Formula, Space group, System, Functional, Result
MgTiPd2, No. 225, on the lattice of MgHfPd2, rVV10, density of states within about 0.2 eV of the Fermi energy 0.999 states/eV per atom; mean Fermi velocity ⟨vF⟩ 3.371 10⁵ m/s
PbCl2F, I4/mmm, -, vdW-DF, atomic volume 35.6 A^3/atom